Simulation summary

GGA-PBEsol predicts that the point defect V_Ba (q = 0) in BaMg2As2O8 [R-3] (52-atom cell) has a net spin magnetisation per cell of 2 μ_B and a maximum local spin moment of 0.173 μ_B.
r2SCAN meta-GGA predicts that Mo substituting for Ta in GdTaO4 [P2/c] (25% Mo) has a net spin magnetisation per cell of 29 μ_B and a maximum local spin moment of 6.939 μ_B.
DFT-LDA predicts that the point defect Cl_S in Cu2Al2STe3 [C2] (1 in 4) (remark: doubtful) has a net spin magnetisation per cell of 0.211 μ_B and a maximum local spin moment of 0.060 μ_B.
TM gives the point defect W_Y (site 2 of 2) in cubic yttria [Ia-3] (1 in 16) a net spin magnetisation per cell of 3 μ_B.
PBEsol+D3(BJ) gives the point defect V_Li (q = 0) (9-fold site) in Li14P2N6O3 [P-3] (25-atom cell) a net spin magnetisation per cell of 1 μ_B and a maximum local spin moment of 0.074 μ_B.
vdW-DF-C09 gives As substituting for Se (site 1 of 3) in Hg2Zn6S5Se3 [R3m] (1 in 9) (remark: doubtful) a net spin magnetisation per cell of 0.230 μ_B and a maximum local spin moment of 0.078 μ_B.
GGA-PBEsol predicts that the point defect Au_Bi in rhombohedral bismuth ferrite [R3c] (1 in 8) has a net spin magnetisation per cell of 0.000 μ_B and a maximum local spin moment of 3.507 μ_B.
GGA-PBEsol gives the point defect Zn_Al (site 2 of 5) in GaAl5As4Sb2 [P3m1] (1 in 20) (remark: doubtful) a net spin magnetisation per cell of 0.408 μ_B and a maximum local spin moment of 0.018 μ_B.
GGA-PBEsol predicts that the point defect Bi_Te (site 4 of 5) in ordered Mg0.2Cd0.8Te [R3m] (1 in 20) (remark: doubtful: the moment doesn't fit the electron count, so bands are partly filled on this k-mesh) has a net spin magnetisation per cell of 0.556 μ_B and a maximum local spin moment of 0.136 μ_B.
HSE06 hybrid DFT gives the point defect Vac_S (q = 0) (site 4 of 4) in W2VSnS8 [Imm2] (24-atom cell) a net spin magnetisation per cell of 2 μ_B and a maximum local spin moment of 1.185 μ_B.
PBEsol+U gives the point defect Mn_V in NbVO5 [Pnma] (1 in 4) a net spin magnetisation per cell of 2 μ_B and a maximum local spin moment of 1.759 μ_B.
GGA-PBEsol gives the point defect P_S (next to 1 Hf and 2 Sn) in a sheet of HfSnS4 (12.5% P) a net spin magnetisation per cell of 1 μ_B and a maximum local spin moment of 0.446 μ_B.
r²SCAN+rVV10 gives H substituting for O (site 3 of 4) in Ca3Mn2O7 [Cmc21] (1 in 28) (remark: not the ground state) a net spin magnetisation per cell of 25 μ_B and a maximum local spin moment of 2.854 μ_B.
r²SCAN+D3(BJ) predicts that the point defect Cu_Ge (site 3 of 3) in triclinic CaGe2O5 (1 in 8) has a net spin magnetisation per cell of 3 μ_B and a maximum local spin moment of 1.010 μ_B.
r2SCAN meta-GGA predicts that the point defect N_O (2-fold site) in LuSeO3Cl [Pnma] (1 in 12) has a net spin magnetisation per cell of 1 μ_B and a maximum local spin moment of 0.557 μ_B.
HISS predicts that the point defect As_Se in ScAuSnS2Se [Cmcm] (1 in 6) (remark: doubtful) has a net spin magnetisation per cell of 0.250 μ_B and a maximum local spin moment of 0.063 μ_B.